compound, space group, system, method, result
MnP-type cobalt monoarsenide, -, "(001) facet, 5.9 Å film", PBE, vacuum work function 4.86 eV
Ba4Zr3TiO12, Im-3m, -, PBEsol, D_calc 6.270 g/cm³; average nearest-neighbor distance ⟨d_NN⟩ 2.213 Å; length of lattice vector a 8.257 Å; average distance d_avg from Ti to the 6 nearest atoms 2.000 Å; average distance d_avg from Zr to the 6 nearest atoms 2.086 Å
CdHgSSe, R3m, "(11-20) facet, 4.2 Å film", HSE06, calculated smallest direct gap 2.463 eV
Ba2LaRuO6, R-3, -, PBEsol, length of lattice vector a 6.055 Å; c-axis length 14.55 Å